formula, space group, case, experiment, method, remark, result
VSc6Te2, P-62m, -, -, DFT-PBE, -, DOS within ~0.2 eV of EF 0.727 states/eV per atom
GeIn2S2Te2, I-4m2, -, -, DFT-PBEsol, -, DOS within ~0.2 eV of EF 0.309 states/eV per atom
GeScGaS4, R3m, -, -, rVV10, -, DOS within ~0.2 eV of EF 0.206 states/eV per atom
ZrTiInC, P-6m2, -, -, DFT (LDA), -, DOS within ~0.2 eV of EF 0.306 states/eV per atom
CuSe, P4/nmm, +0.8% isotropic strain within the (001) plane, -, PBE+D3, -, DOS within ~0.2 eV of EF 0.715 states/eV per atom; strain energy per atom 0.722 meV atom⁻¹; average in-plane stress (tensile positive) 0.664 GPa
Ni3Pd2Co, Amm2, "(001) in-plane biaxial strain of -3.6%, no out-of-plane cell relaxation", -, vdW-DF-cx, -, DOS within ~0.2 eV of EF 1.284 states/eV per atom; spin polarization ratio near the Fermi energy -74.32 %; largest local spin magnetic moment μ_spin 1.774 μB
B2 RuAl, Pm-3m, at 6 GPa, RuAl (Pm-3m) at ambient pressure: melting point 2050 °C, DFT-r2SCAN, -, DOS within ~0.2 eV of EF 0.730 states/eV per atom; average vF 5.989 10⁵ m/s; melting point 2896 K
WTaS4, P-6m2, external pressure of 1 GPa, -, rSCAN, -, DOS within ~0.2 eV of EF 0.380 states/eV per atom
IrTiO4, Cmmm, -, -, PW91, -, DOS within ~0.2 eV of EF 0.391 states/eV per atom; Hill-averaged shear modulus GH 96.03 GPa; Young's modulus E in the Hill approximation 254.8 GPa
Al4Ni3Co, Im-3m, -0.5% isotropic strain within the (001) plane, -, DFT-PBEsol, -, DOS within ~0.2 eV of EF 0.563 states/eV per atom; spin polarization ratio near the Fermi energy -18.21 %; largest local spin magnetic moment μ_spin 0.567 μB; strain energy per atom 0.236 meV atom⁻¹; average in-plane stress (tensile positive) -0.680 GPa
Nb3Zr2N5, R-3m, -, -, r2SCAN+D3(BJ)-ATM, -, DOS within ~0.2 eV of EF 0.417 states/eV per atom
SnPbSbH, Amm2, lattice parameters set to PbSnSbF values, -, DFT (LDA), -, DOS within ~0.2 eV of EF 0.410 states/eV per atom; average vF 7.529 10⁵ m/s
ordered Hf0.4Ti0.6N, C2/m, -0.8% isotropic strain within the (001) plane, -, DFT-PBEsol, -, DOS within ~0.2 eV of EF 0.393 states/eV per atom; strain energy per atom 2.473 meV atom⁻¹; average in-plane stress (tensile positive) -4.741 GPa
TaWCSi, R3m, -, -, revTPSS, -, DOS within ~0.2 eV of EF 0.713 states/eV per atom; average vF 4.195 10⁵ m/s
ZnCuS2, P-4m2, -, -, DFT-PBEsol, -, DOS within ~0.2 eV of EF 0.628 states/eV per atom; average vF 3.483 10⁵ m/s; Hill-averaged shear modulus GH 23.37 GPa; Young's modulus E in the Hill approximation 64.31 GPa; C11 120.0 GPa; C12 57.76 GPa
CoCu3, R-3m, -, -, LAK, -, DOS within ~0.2 eV of EF 0.397 states/eV per atom; average vF 6.372 10⁵ m/s; spin polarization ratio near the Fermi energy -32.38 %; largest local spin magnetic moment μ_spin 1.985 μB
MnTaB2, Amm2, -, -, DFT-PBE, -, DOS within ~0.2 eV of EF 0.456 states/eV per atom; average vF 3.166 10⁵ m/s; spin polarization ratio near the Fermi energy 32.83 %; largest local spin magnetic moment μ_spin 2.068 μB
NiCoSbI, P3m1, -, -, DFT-PBEsol, -, DOS within ~0.2 eV of EF 0.769 states/eV per atom; average vF 3.008 10⁵ m/s
WReO6, -, "sheet, on the lattice of WMoO6", -, DFT-PBE, doubtful, DOS within ~0.2 eV of EF 0.220 states/eV per atom
Cu2AgTaTi, I4mm, -, -, LAK, -, DOS within ~0.2 eV of EF 0.986 states/eV per atom
β-Ti, -, external pressure of 6 GPa, -, DFT (LDA), -, DOS within ~0.2 eV of EF 2.110 states/eV per atom; average vF 3.186 10⁵ m/s
ZrSi3C4, Pmm2, on the lattice of GeSi3C4, -, vdW-DF, -, DOS within ~0.2 eV of EF 0.158 states/eV per atom
Ti2PdNiSi4, Pm, +2.4% uniaxial strain along [001], -, DFT-PBE, -, DOS within ~0.2 eV of EF 0.488 states/eV per atom
TaTi3Si3Ge, Pm, +3.6% shear strain between [100] and [010], -, DFT (LDA), -, DOS within ~0.2 eV of EF 0.600 states/eV per atom
GePb5, P3m1, -, -, DFT (LDA), -, DOS within ~0.2 eV of EF 0.268 states/eV per atom
Ru3ThSi2, P6/mmm, "(11-20) in-plane biaxial strain of +3%, no out-of-plane cell relaxation", -, DFT-r2SCAN, -, DOS within ~0.2 eV of EF 0.665 states/eV per atom; strain energy per atom 42.15 meV atom⁻¹; average in-plane stress (tensile positive) 12.54 GPa
HgK, P-1, -1.5% isotropic strain within the (001) plane, -, DFT-PBE, -, DOS within ~0.2 eV of EF 0.452 states/eV per atom
B2 RhTi, -, -, -, DFT-r2SCAN, -, DOS within ~0.2 eV of EF 1.349 states/eV per atom; average vF 3.594 10⁵ m/s
Sn2Pd3Ni3, Pmm2, lattice parameters set to Ni3Cu3Sn2 values, -, DFT-PBEsol, -, DOS within ~0.2 eV of EF 0.473 states/eV per atom
Al2Ga2N3As, P3m1, under uniaxial strain of -2% in the [11-20] direction, -, PBE+D4, -, DOS within ~0.2 eV of EF 0.205 states/eV per atom; strain energy per atom 2.657 meV atom⁻¹; uniaxial stress (tension positive) -3.075 GPa
CuSnO2, P4mm, -, -, PBE+D3(BJ), doubtful: it relaxed to a cell whose proportions differ from the given one's by over 8%, DOS within ~0.2 eV of EF 0.439 states/eV per atom; average vF 3.260 10⁵ m/s; Hill-averaged shear modulus GH 16.31 GPa; Young's modulus E in the Hill approximation 42.85 GPa; C11 142.9 GPa; C12 86.88 GPa
RuNi3Ge2Si2, Pm, -, -, DFT-PBEsol, -, DOS within ~0.2 eV of EF 0.254 states/eV per atom